First-principles data

With DLPNO-CCSD(T)/CBS//B3LYP-D4 plus ωB97M-V/SMD solvation, we obtain for Si cluster model Si(SiH<sub>3</sub>)(OH)<sub>2</sub>-H undergoing Si-H oxidation by aqueous ClO⁻ (3 extra explicit H2O, [etchant] = 1 M, multistep oxidation pathway) (remark: this method missed its lab check) a Gibbs free energy of the reactant complex relative to the separated reactants at 25 °C of 16.9 kJ mol⁻¹, a Gibbs energy of activation Δ‡G for TS1 measured from the isolated reactants (formation of the Si-O bond, 25 °C) of 36.1 kJ mol⁻¹, a Gibbs free energy change for forming the intermediate adduct from the separated reactants at 25 °C of 30.4 kJ mol⁻¹, a relative free energy of the second TS (reference: separated reactants), H–O bond forming as the Si–H and O–Cl bonds break, 25 °C of 63.2 kJ mol⁻¹ and a relative Gibbs energy of the post-reaction complex (25 °C, separated reactants as zero) of -424.6 kJ mol⁻¹.
With rev-vdW-DF2, we obtain for CH3NC(CH3)NCH2 adsorbed on Cu(111) an adsorption zero-point energy difference, adsorbed minus free state of 0.03 eV, a net Bader charge of the adsorbate of -0.65 e, a Δφ on adsorption at 0.9 nm² per adsorbate of -1.19 eV and a highest adsorbate normal-mode frequency (harmonic approximation) of 3056 cm-1.
With ωB97M-V//r2SCAN+rVV10, we obtain for WF<sub>6</sub> adsorbed on hydroxylated α-Al<sub>2</sub>O<sub>3</sub>(0001), with 5.1 terminal OH and 5.1 bridging OH per nm² (intact molecule, surface coverage 0.73 nm^-2) (remark: not checked against measurements; at best metastable, as a reacted form is lower in r2SCAN+rVV10) an adsorption energy E<sub>ads</sub> (negative = exothermic) of -1.07 eV.
Calculations on the band of the Zn-C stretch of CH2 bonded to C and Zn (mixed with the bend of OH bonded to Hf and Si; one mode per cell) at the reacting site after the step Hf-O-H* + ZnEt2 → Hf-O-ZnEt* + C2H6 (earlier: HfCl4 binds at O-H and loses Cl as HCl, then H2O replaces the grafted group's Cl with OH, releasing HCl (three times)) on Q³ α-cristobalite SiO<sub>2</sub>(101) surface (4.9 SiOH nm⁻²) (1.6 nm² surface cell) with rev-vdW-DF2 (remark: the product may have lower forms) yield a mean internuclear distance r of the bonds taking part in the stretch of 1.926 Å.